Simulation summary

formula	symmetry	system	functional	N(E) within ~0.4 eV of EF [states/eV per atom]
HfNi₃	P6₃/mmc, #194	Hf-site Sb (Sb_Hf), 1/6 substitution	DFT (PBE)	0.511
HfNb₂CN₂	P-3m1, #164	neutral vacancy on the Hf sublattice (V_Hf), cell size N_atoms = 24	DFT (PBE)	0.289